| crystal | symmetry | functional | density of states at the Fermi level [per eV per atom] |
|---|---|---|---|
| CaIrGaAl | C2/m, #12 | r2SCAN | 0.47 |
| La3Mg2Ge4 | C2/m, #12 | r2SCAN | 0.28 |